DFT results

Compound	Space group	Functional	Heat of formation [eV per atom]	experiment
Ag2PbGeF8	P2/m	r²SCAN	-2.1	-
Na2Mn2(C2O4)3·2H2O	P21/c	r2SCAN+U+rVV10	-1.5	-
InAlCl4	Pnma	r2SCAN+rVV10	-1.6	-
Sr6AsP2Cl3	C2/m	r2SCAN+rVV10	-2.0	-
BaGaSb	P3m1	r2SCAN+rVV10	-0.8	-
Ba2LaGaSe5	P-1	r2SCAN+rVV10	-2.0	-
Pd2Ag	I4/mmm	r²SCAN	0.0	-
Y4CoBi	P21/c	r²SCAN	-0.4	-
BaIn(BF4)F2	P1	r²SCAN	-3.2	-
Hf6PdCu	I4/mmm	r²SCAN	-0.2	-
Y6Ni2Ga	Immm	r²SCAN	-0.3	-
Hf2ZrBi	P21/m	r²SCAN	-0.3	-
BiPd3O6	Cmmm	r²SCAN	-0.7	-
Ni7Pt3	C2/m	r²SCAN	-0.1	Pt0.3Ni0.7 (alloy, Fm-3m): formation enthalpy -7.811 kJ/mol (298 K, solid solution, from solid Pt and Ni)
K3TeCl	P21/m	r2SCAN+rVV10	-1.6	-
MnCuSb2	Amm2	r²SCAN	0.0	-
CaSbTe2	P4/mmm	r2SCAN+rVV10	-0.9	-
SrEuO(BO3)	Pnma	r²SCAN	-3.1	-
BaAgAu3	Cmcm	r²SCAN	-0.5	-
Ba5In5Sn	P-6m2	r²SCAN	-0.6	-
MgZr5Zn4	P4/mmm	r²SCAN	-0.2	-
SrCoAs2	Cmcm	r²SCAN	-0.7	-
La2CrIr3As4	P-4m2	r²SCAN	-0.9	-
trivanadium heptoxide (V3O7)	P1	r2SCAN+U+rVV10	-2.2	V3O7 (C2/c): formation enthalpy -2.4127 eV/atom (298 K)
Ca3AgGa2	P4/mmm	r²SCAN	-0.4	-
TiNbCP	P63mc	r²SCAN	-1.1	-
AgGe2SbTe4	Fmm2	r2SCAN+rVV10	-0.1	-
palladium dioxide (PdO2)	P63mc	r2SCAN+rVV10	-0.5	-
LaUTiO6	P-31c	r2SCAN+U	-3.5	-
CuInHfTe3	Cmcm	r2SCAN+rVV10	-0.6	-
K2TaBr6	P21/c	r2SCAN+rVV10	-1.5	-
Sr3Rh2O7	I4/mmm	r²SCAN	-2.0	-